| crystal | system | theory | remark | result |
|---|---|---|---|---|
| reaction Ru(cymene)(chd)* → Ru(cyclo[C(CH(CH3)2)CHCHC(CH2)CHCH])(chd)* + H* on Ru(0001) precovered with 5.7 NH per nm² | 1.59 nm² cell, chd: 1,3-cyclohexadiene, cymene: p-cymene | r²SCAN+rVV10//rev-vdW-DF2 | the same calculation in rev-vdW-DF2 missed its lab check on clean surfaces' barriers | transition-state energy relative to the adsorbed reactant 0.52 eV |
| bond scission of adsorbed Mo(C2H5)I3 that gives Mo(C2H4)I3* and H* on molybdenum (110) | - | rev-vdW-DF2 | this method missed its lab check | transition-state energy relative to the adsorbed reactant 0.67 eV |
| the reaction CHC(CF3)O* → CC(CF3)O* + H* on Ir(111) | - | RPBE//rev-vdW-DF2 | - | transition-state energy relative to the adsorbed reactant 0.85 eV |
| bond scission of adsorbed CH3CC that gives CH2CC* and H* on cobalt (0001) | - | rev-vdW-DF2 | this method missed its lab check | transition-state energy relative to the adsorbed reactant 0.72 eV |
| the reaction CHNH2* → CHNH* + H* on Al/Sc-terminated Al3Sc(111) | - | rev-vdW-DF2 | this method missed its lab check | transition-state energy relative to the adsorbed reactant 1.17 eV |
| HF* dissociation into F* and H* on O-covered Rh(111) (11.9 O atoms nm⁻²) | cell cross-section 1.01 nm^2 | optB88-vdW//rev-vdW-DF2 | the same calculation in rev-vdW-DF2 missed its lab check on clean surfaces' barriers | transition-state energy relative to the adsorbed reactant 1.16 eV; transition-state energy relative to the separately adsorbed products 0.43 eV; transition-state energy relative to the gas-phase reactant 0.92 eV; transition-state destabilisation relative to the clean surface, both energies referenced to the gas (positive = less stable) 0.54 eV |
| the reaction HCO* → CH* + O* on Al/Rh-terminated RhAl(110) | - | optB88-vdW//rev-vdW-DF2 | the same calculation in rev-vdW-DF2 missed its lab check | transition-state energy relative to the adsorbed reactant 1.08 eV |
| the reaction SiClI2* → SiClI* + I* on Si/Ti-terminated C54-TiSi2(131) (axes a < b < c) | - | RPBE//rev-vdW-DF2 | - | transition-state energy relative to the adsorbed reactant 0.05 eV |
| elementary step Al(C2H5)3I* → Al(C2H5)2I* + C2H5* on θ-CuAl2(001) with Al termination | - | optB88-vdW//rev-vdW-DF2 | the same calculation in rev-vdW-DF2 missed its lab check; the saddle is mainly another motion than the bond's breaking | transition-state energy relative to the adsorbed reactant 0.39 eV |
| decomposition of adsorbed SiHBr to adsorbed SiBr and adsorbed H on the silicon-terminated (10-11) face of hexagonal MoSi2 | - | RPBE//rev-vdW-DF2 | - | transition-state energy relative to the adsorbed reactant 0.03 eV |
| elementary step HCN* → CN* + H* at the Al/Ni-terminated (110) surface of NiAl | - | optB88-vdW//rev-vdW-DF2 | the same calculation in rev-vdW-DF2 missed its lab check | transition-state energy relative to the adsorbed reactant 1.05 eV; transition-state energy relative to the gas-phase reactant -0.12 eV |
| the reaction Mo(N(CH3)2)4(NH3)* → Mo(HN(CH3)2)(N(CH3)2)3(NH2)* on Mo/N-terminated β-Mo2N(001) | - | rev-vdW-DF2 | this method missed its lab check; only an estimate, as no saddle converged | transition-state energy relative to the adsorbed reactant 0.19 eV |